the study of doping limits (r²SCAN+rVV10, against HSE06's band edges) gives Tl2SrTe2 (P-3m1) an n-type pinning energy below the CBM of 0.46 eV and a p-type Fermi level limit above Ev of -0.36 eV.

the study of doping limits (r²SCAN, against HSE06's band edges) gives monoclinic CuSr2Li3Si2O8 (P2, monoclinic) an n-type pinning energy below the CBM of 3.61 eV.

the study of doping limits (r²SCAN+rVV10, against HSE06's band edges) gives triclinic LaSbI6 (P1, triclinic) an n-type pinning energy below the CBM of 0.86 eV.

the study of doping limits (r²SCAN+rVV10, against HSE06's band edges) predicts that WMoSe2S2 (Pmma) has an n-type pinning energy below the CBM of -1.17 eV.

the study of doping limits (r²SCAN+rVV10, against HSE06's band edges) predicts that rhombohedral bismuth selenide (Bi2Se3) (R-3m, rhombohedral) has an n-type pinning energy below the CBM of -0.26 eV and a p-type Fermi level limit above Ev of -0.06 eV.

the study of doping limits (r²SCAN+rVV10, against HSE06's band edges) predicts that RbAuSe (Cmcm) has an n-type pinning energy below the CBM of 0.98 eV.

the study of doping limits (r²SCAN+rVV10, against HSE06's band edges) gives monoclinic Ac3KGeTe3 (P2_1/m, monoclinic) an n-type pinning energy below the CBM of -0.85 eV and a p-type Fermi level limit above Ev of 0.55 eV.

the study of doping limits (r²SCAN, against HSE06's band edges) gives Ag4HgGe2S7 (Cc) an n-type pinning energy below the CBM of 0.52 eV, a p-type Fermi level limit above Ev of 0.48 eV and a larger of the n-type and p-type doping limits of 0.52 eV.

the study of doping limits (r²SCAN+rVV10, against HSE06's band edges) predicts that trigonal Sn3Zn2CdN6 (P31m, trigonal) has an n-type pinning energy below the CBM of -0.73 eV and a p-type Fermi level limit above Ev of 1.41 eV.

the study of doping limits (r²SCAN, against HSE06's band edges) predicts that OsSeS (R3) has an n-type pinning energy below the CBM of -1.55 eV and a p-type Fermi level limit above Ev of -0.31 eV.

the study of doping limits (r²SCAN, against HSE06's band edges) predicts that minrecordite (CaZnC2O6) has an n-type pinning energy below the CBM of 2.01 eV.

the study of doping limits (r²SCAN+rVV10, against HSE06's band edges) predicts that orthorhombic NbNa3Se4 (Fdd2, orthorhombic) has an n-type pinning energy below the CBM of 0.26 eV.

the study of doping limits (r²SCAN+rVV10, against HSE06's band edges) predicts that InGa4Sb5 (R3m) has an n-type pinning energy below the CBM of -0.37 eV, a p-type Fermi level limit above Ev of -0.93 eV and a doping limit (lesser of n-type and p-type) of -0.93 eV.

the study of doping limits (r²SCAN+rVV10, against HSE06's band edges) gives rhombohedral GaCdSbTe (R3m, rhombohedral) an n-type pinning energy below the CBM of -0.37 eV, a p-type Fermi level limit above Ev of -0.05 eV and a larger of the n-type and p-type doping limits of -0.05 eV.

the study of doping limits (r²SCAN, against HSE06's band edges) predicts that Cu2HgIn2S5 (Cm) has an n-type pinning energy below the CBM of 0.06 eV and a p-type Fermi level limit above Ev of 0.13 eV.

the study of doping limits (r²SCAN, against HSE06's band edges) gives triclinic InAgSr4Te2O12 (P-1, triclinic) an n-type pinning energy below the CBM of 0.91 eV.